DFT results

F-43m InSb host with tin incorporated at 1.56% of the indium lattice positions (2.3×10²⁰ cm⁻³), non-SOC calculation, ordered array of charge-neutral dopants, undoped r2SCAN+rVV10 cell parameters / TASK on r2SCAN geometries (remark: not checked against measurements) / band velocity relative to the undoped band's (corrected for the array's band folding, at the Fermi surface) 1 / spectral weight kept by the unfolded band (at the Fermi surface) 97 % / share of the band on Sn (at the Fermi surface) 3.4 % / share of the band on the replaced atom before doping (at the Fermi surface) 0.7 %
As-doped Si3Ge (P-4m2, 1.04% of Si sites substituted, 3.8×10²⁰ cm⁻³), ordered alloy, periodic neutral dopants, site beside 2 Si and 2 Ge, undoped r2SCAN lattice, site symmetry mm2, no SOC / LAK on r2SCAN geometries (remark: not checked against measurements; another form is close in energy, and other methods may prefer it) / band velocity relative to the undoped band's (corrected for the array's band folding, at the Fermi surface) 0.97 / spectral weight kept by the unfolded band (at the Fermi surface) 92 % / share of the band on As (at the Fermi surface) 3.4 % / share of the band on the replaced atom before doping (at the Fermi surface) 0.7 %